DFT results

crystal  experiment  theory  lattice constant a [Å]
Eu3Fe5O12 garnet  a = 12.498 Å (garnet)  PBE0  12.481